Co5Ge3 in C2/c; r2SCAN meta-GGA; net magnetic moment 0.00 μB/atom
Cs5KAsI3 in P21/m; r2SCAN meta-GGA; density 3.58 g/cm³; energy above competing phases 20 meV/atom; cohesive energy 2.32 eV/atom
YNi2F7 in Imma; the learned potential PET-OMATPES, at its own relaxed structure and not DFT's; volume in a learned potential, at its own relaxed structure 12.77 Å³ per atom; formation energy in a learned potential, at its own relaxed structures -3.037 eV per atom; energy above rivals in a learned potential, at its own relaxed structures 114 meV per atom
Al2V2BO8 in P21; HSE06 hybrid DFT; theoretical least direct gap 1.67 eV; density 4.25 g/cm³; energy above competing phases 50 meV/atom
TiCo2Be in Fm-3m, (210) surface, no spin; r2SCAN meta-GGA; surface energy 3.11 J/m2
TbTiTaN4 in Pnma; r2SCAN meta-GGA (remark: 4f levels left out); theoretical least direct gap 0.75 eV
Zr5B3 in R-3m; r2SCAN meta-GGA; density 6.33 g/cm³; energy above competing phases 17 meV/atom; cohesive energy 6.46 eV/atom; states at Fermi level 0.44 per eV per atom
Fe4GeO8 in R3m, transition: Néel; HSE06 fit to orders; Curie-Weiss temperature by the fit to orders in HSE06 -1091 K
CsNaLiYBi2 in Pbcm; r2SCAN meta-GGA; net magnetic moment 0.00 μB/atom
iron oxybromide (FeOBr) in Pca21; r2SCAN+U; density 3.66 g/cm³; energy above competing phases 63 meV/atom
Hf2WO7 in P-1; r2SCAN+rVV10; net magnetic moment 0.00 μB/atom
HgIn2S4 in Fd-3m; r2SCAN+rVV10; net magnetic moment 0.00 μB/atom
YMoO3 in Pnma; HSE06 hybrid DFT; theoretical least direct gap 2.70 eV; density 6.40 g/cm³
barium titanium borate (BaTi(BO3)2) in P63/m; r2SCAN+rVV10; bulk modulus 112 GPa
ordered LiHg0.5Cd0.5Bi in P21/m; r2SCAN+D4; volume 26.6 Å³/atom
Cu3O4 in Fm-3m; SCAN; formation energy -0.52 eV/atom